Calculated properties

CoMnF8 (space group C2/m) | r2SCAN+U | energy of formation: -2.0 eV/atom
K2MnO3 (space group Cmcm) | r2SCAN+U | energy of formation: -1.8 eV/atom
RbPaSe3 (space group Pm-3m) | GGA-PBEsol | energy of formation: -1.3 eV/atom
LaI3 (space group P-62m) | GGA-PBEsol | energy of formation: -1.5 eV/atom; vs lab value: LaI3 (Cmcm): formation enthalpy = -668.9 kJ/mol, or -1.733 eV/atom (298 K)
Li2NiMn3O8 (space group R-3m) | r²SCAN | energy of formation: -2.0 eV/atom
YMnO4 (space group I41/amd) | GGA-PBE | energy of formation: -2.4 eV/atom
InGaAl2Sb4 (space group I-4) | r²SCAN | energy of formation: -0.2 eV/atom
beta-InSe (space group P63/mmc) | r²SCAN | energy of formation: -0.7 eV/atom; vs lab value: InSe (rhombohedral, R3m): formation enthalpy = -118 kJ/mol (298 K)
Na3Nb3O6(BO3)2 (space group Cc) | r²SCAN | energy of formation: -2.7 eV/atom
Ni4AlAs2 (space group P42/mnm) | r²SCAN | energy of formation: -0.1 eV/atom
LiMnAs (space group P4/nmm) | r²SCAN | energy of formation: -0.7 eV/atom
Ti2OsCu2 (space group I4/mmm) | GGA-PBE | energy of formation: -0.4 eV/atom